Calculated properties

Task: estimate the HSE06 result for Ac4N2Te3 (C2/m).
Answer: ΔH$_{f}$ -1.71 eV atom⁻¹

Q: What does PBEsol give for Mn4Al3Si (P4/mmm)?
A: The density of electronic states g(E) within roughly 0.2 eV on either side of the Fermi level is 0.824 states/eV per atom, the spin polarization around the Fermi energy is -67.71 %, the VRH shear modulus G is 73.85 GPa, the Hill Young's modulus E$_{H}$ is 194.4 GPa, the C11 is 249.6 GPa and the C12 is 127.2 GPa.

Task: estimate the DD-RSH-CAM+SOC result for Cs2ZrCl4Br2 (C2/m).
Answer: calculated smallest valence-to-conduction band gap at the same k-point 6.156 eV

Task: estimate the PBEsol+U result for ZnCN$_{2}$ (R$\bar{3}$m, No. 166) (-1.6% biaxial strain in the (11-20) plane).
Answer: E$_{strain}$ 5.653 meV/atom and half-trace of the in-plane stress tensor (compression negative) -5.267 GPa

Task: estimate the optPBE-vdW result for PbMg$_{2}$I$_{6}$ (C2/m, No. 12).
Answer: V/N 39.2 Å³/atom

Task: estimate the r2SCAN result for Ga$_{3}$AlIn$_{2}$N$_{6}$ (P1, No. 1).
Answer: V/N 12.5 Å³/atom

Q: What does HSE06 give for L10 IrTa (+1% uniaxial strain along [100])?
A: The lowest optical phonon frequency at Γ (imaginary shown as negative) is 123.7 cm-1.

Q: What does MS-PBEl give for Cu$_{2}$Hf$_{3}$ (I4/mmm, No. 139) (at 4 GPa)?
A: The density of electronic states g(E) within roughly 0.2 eV on either side of the Fermi level is 0.717 states/eV per atom.

Task: estimate the HSE06 result for CaCdAgIn (F-43m).
Answer: density of electronic states g(E) within roughly 0.2 eV on either side of the Fermi level 0.254 states/eV per atom, average Fermi velocity 10.79 10⁵ m/s, VRH shear modulus G 18.34 GPa, Hill Young's modulus E$_{H}$ 48.91 GPa, C11 59.75 GPa and C12 43.56 GPa

Task: estimate the HSE06 result for TaVPd10 (C2/m).
Answer: net spin moment 0.17 Bohr magnetons per atom

Task: estimate the PBEsol result for SnP$_{3}$ (Pmm2, No. 25).
Answer: ΔH$_{f}$ 0.05 eV atom⁻¹

Q: What does PBEsol give for HgPb$_{4}$S$_{3}$Se$_{2}$ (R3m, No. 160)?
A: The calculated smallest valence-to-conduction band gap at the same k-point is 0.356 eV.

Q: What does rev-vdW-DF2 give for ordered SnS$_{0.5}$SeTe$_{0.5}$ (P3m1, No. 156)?
A: The density of electronic states g(E) within roughly 0.2 eV on either side of the Fermi level is 0.230 states/eV per atom, the VRH shear modulus G is 15.23 GPa, the Hill Young's modulus E$_{H}$ is 39.85 GPa, the C11 is 76.31 GPa, the C12 is 36.30 GPa and the C13 is 21.89 GPa.

Task: estimate the r2SCAN result for PdAgMn$_{4}$Nb$_{6}$ (I4/mmm, No. 139).
Answer: density of electronic states g(E) within roughly 0.4 eV on either side of the Fermi level 0.636 states/eV per atom, largest normal-mode wavenumber at the simulation cell's Brillouin-zone center 301.9 cm-1 and alloy formation enthalpy from the P4/mmm parent compounds Nb$_{3}$Mn$_{2}$Pd and Nb$_{3}$Mn$_{2}$Ag 3.634 meV/atom

Task: estimate the TM result for CsBC (P6$_{3}$/mmc, No. 194) (remark: doubtful: it includes the strain energy of another functional's geometry).
Answer: ΔH$_{f}$ 0.73 eV atom⁻¹

Task: estimate the LDA result for NiAs-type NbS (+3% biaxial strain in the (10-10) plane, other dimensions held).
Answer: density of electronic states g(E) within roughly 0.2 eV on either side of the Fermi level 0.713 states/eV per atom, average Fermi velocity 4.886 10⁵ m/s, E$_{strain}$ 37.77 meV/atom and half-trace of the in-plane stress tensor (compression negative) 12.61 GPa